isolated neutral B–Ga atom pair, lowest electronic state found, relative to the separate atoms by scalar-relativistic CCSD(T) (remark: not checked against measurements) => pair interaction energy at an interatomic distance of 0.1 Å 10847.8 eV, pair interaction energy at an interatomic distance of 0.125 Å 7528.3 eV, pair interaction energy at an interatomic distance of 0.15 Å 5448.7 eV, pair interaction energy at an interatomic distance of 0.2 Å 3090.2 eV, pair interaction energy at an interatomic distance of 0.25 Å 1906.1 eV, pair interaction energy at an interatomic distance of 0.3 Å 1263.0 eV
isolated neutral Ru–La atom pair, lowest electronic state found, relative to the separate atoms by scalar-relativistic PBE0 (remark: not checked against measurements) => pair interaction energy at an interatomic distance of 0.35 Å 9106.1 eV, pair interaction energy at an interatomic distance of 0.4 Å 6297.6 eV, pair interaction energy at an interatomic distance of 0.45 Å 4538.5 eV, pair interaction energy at an interatomic distance of 0.5 Å 3350.1 eV, pair interaction energy at an interatomic distance of 0.6 Å 1879.6 eV, pair interaction energy at an interatomic distance of 0.7 Å 1080.8 eV
isolated neutral Li–Tc atom pair, lowest electronic state found, relative to the separate atoms by scalar-relativistic r²SCAN (remark: not checked against measurements; r2SCAN's free Tc atom has a configuration that isn't the lowest in CCSD(T)) => pair interaction energy at an interatomic distance of 2 Å -0.390 eV, pair interaction energy at an interatomic distance of 2.2 Å -0.913 eV
isolated neutral Co–Cu atom pair, lowest electronic state found, relative to the separate atoms by scalar-relativistic PBE0 (remark: not checked against measurements) => pair interaction energy at an interatomic distance of 2 Å -1.087 eV
isolated neutral B–Hg atom pair, lowest electronic state found, relative to the separate atoms by scalar-relativistic Hartree-Fock (remark: not checked against measurements) => pair interaction energy at an interatomic distance of 1.8 Å 2.024 eV, pair interaction energy at an interatomic distance of 2 Å 0.883 eV, pair interaction energy at an interatomic distance of 2.2 Å 0.449 eV
isolated neutral Nb–Cd atom pair, lowest electronic state found, relative to the separate atoms by scalar-relativistic MP2 (remark: not checked against measurements) => pair interaction energy at an interatomic distance of 1.6 Å 19.04 eV, pair interaction energy at an interatomic distance of 1.8 Å 8.685 eV, pair interaction energy at an interatomic distance of 2 Å 3.573 eV, pair interaction energy at an interatomic distance of 2.2 Å 1.278 eV, pair interaction energy at an interatomic distance of 2.6 Å -0.261 eV, pair interaction energy at an interatomic distance of 2.8 Å -0.417 eV
isolated neutral Cr–Au atom pair, lowest electronic state found, relative to the separate atoms by scalar-relativistic r²SCAN (remark: not checked against measurements) => pair interaction energy at an interatomic distance of 0.7 Å 736.4 eV, pair interaction energy at an interatomic distance of 0.8 Å 425.0 eV, pair interaction energy at an interatomic distance of 0.9 Å 254.9 eV, pair interaction energy at an interatomic distance of 1 Å 157.2 eV, pair interaction energy at an interatomic distance of 1.1 Å 98.77 eV, pair interaction energy at an interatomic distance of 1.2 Å 63.22 eV
an isolated pair of neutral Na and Rb atoms, lowest electronic state found, relative to the separate atoms by scalar-relativistic LDA (remark: not checked against measurements) => pair interaction energy at an interatomic distance of 0.2 Å 7795.3 eV, pair interaction energy at an interatomic distance of 0.25 Å 4896.1 eV, pair interaction energy at an interatomic distance of 0.3 Å 3205.2 eV, pair interaction energy at an interatomic distance of 0.35 Å 2181.5 eV, pair interaction energy at an interatomic distance of 0.4 Å 1543.3 eV, pair interaction energy at an interatomic distance of 0.45 Å 1131.3 eV
an isolated pair of neutral K and La atoms, lowest electronic state found, relative to the separate atoms by scalar-relativistic CCSD(T) (remark: not checked against measurements) => pair interaction energy at an interatomic distance of 1 Å 186.2 eV, pair interaction energy at an interatomic distance of 1.1 Å 127.2 eV, pair interaction energy at an interatomic distance of 1.2 Å 87.85 eV, pair interaction energy at an interatomic distance of 1.3 Å 62.58 eV, pair interaction energy at an interatomic distance of 1.4 Å 44.94 eV, pair interaction energy at an interatomic distance of 1.5 Å 32.59 eV
isolated neutral Sr–Cs atom pair, lowest electronic state found, relative to the separate atoms by scalar-relativistic PBE0 (remark: not checked against measurements) => pair interaction energy at an interatomic distance of 3.75 Å 0.236 eV, pair interaction energy at an interatomic distance of 4 Å 0.028 eV, pair interaction energy at an interatomic distance of 4.4 Å -0.139 eV
isolated neutral Zr–Xe atom pair, lowest electronic state found, relative to the separate atoms by scalar-relativistic r²SCAN (remark: not checked against measurements) => pair interaction energy at an interatomic distance of 0.8 Å 634.2 eV, pair interaction energy at an interatomic distance of 0.9 Å 408.9 eV, pair interaction energy at an interatomic distance of 1 Å 275.0 eV
isolated neutral Si–I atom pair, lowest electronic state found, relative to the separate atoms by scalar-relativistic PBE0 (remark: not checked against measurements) => pair interaction energy at an interatomic distance of 0.6 Å 824.0 eV, pair interaction energy at an interatomic distance of 0.7 Å 502.3 eV, pair interaction energy at an interatomic distance of 0.8 Å 310.3 eV, pair interaction energy at an interatomic distance of 0.9 Å 199.1 eV, pair interaction energy at an interatomic distance of 1 Å 132.9 eV, pair interaction energy at an interatomic distance of 1.1 Å 91.11 eV
an isolated pair of neutral Mg and Pt atoms, lowest electronic state found, relative to the separate atoms by scalar-relativistic CCSD(T) (remark: not checked against measurements) => pair interaction energy at an interatomic distance of 0.6 Å 764.0 eV, pair interaction energy at an interatomic distance of 0.7 Å 451.3 eV, pair interaction energy at an interatomic distance of 0.8 Å 278.0 eV
isolated neutral C–Co atom pair, lowest electronic state found, relative to the separate atoms by scalar-relativistic Hartree-Fock (remark: not checked against measurements) => pair interaction energy at an interatomic distance of 0.8 Å 53.02 eV, pair interaction energy at an interatomic distance of 0.9 Å 30.49 eV, pair interaction energy at an interatomic distance of 1 Å 18.46 eV, pair interaction energy at an interatomic distance of 1.1 Å 11.93 eV, pair interaction energy at an interatomic distance of 1.2 Å 8.115 eV, pair interaction energy at an interatomic distance of 1.3 Å 5.433 eV
isolated neutral In–I atom pair, lowest electronic state found, relative to the separate atoms by scalar-relativistic PBE0 (remark: not checked against measurements) => pair interaction energy at an interatomic distance of 2.4 Å -2.914 eV
an isolated pair of neutral Ca and Mn atoms, lowest electronic state found, relative to the separate atoms by scalar-relativistic r²SCAN (remark: not checked against measurements) => pair interaction energy at an interatomic distance of 0.2 Å 9478.2 eV, pair interaction energy at an interatomic distance of 0.25 Å 5914.6 eV, pair interaction energy at an interatomic distance of 0.3 Å 3837.2 eV, pair interaction energy at an interatomic distance of 0.35 Å 2570.0 eV, pair interaction energy at an interatomic distance of 0.4 Å 1787.1 eV, pair interaction energy at an interatomic distance of 0.45 Å 1290.7 eV